Simulation summary

Q: What does DD-r2SCANH with spin-orbit coupling give for cubic NbTl3Se4 (space group #217)?
A: The DD-r2SCANH minimum direct gap minus fundamental gap is 0.15 eV.

Task: estimate the DD-r2SCANH with spin-orbit coupling result for orthorhombic Ta2SbO6F (space group #74).
Answer: DD-r2SCANH minimum direct gap minus fundamental gap 0.24 eV

Q: What does DD-r2SCANH with spin-orbit coupling give for tetragonal CdHg2MgSe4 (space group #121)?
A: The DD-r2SCANH minimum direct gap minus fundamental gap is 0.00 eV.

Task: estimate the DD-r2SCANH with spin-orbit coupling result for trigonal MgBa2H6 (space group #164).
Answer: DD-r2SCANH minimum direct gap minus fundamental gap 0.09 eV